compound; space group; functional; result
LaCuGa; Pnma, no. 62; r2SCAN; formation energy -0.5 eV/atom
C7H7ClO4; P-1, no. 2; r2SCAN+rVV10; "hole mass (at 3° from a) 1.9 m_e; hole mass (at 4° from b) 16 m_e"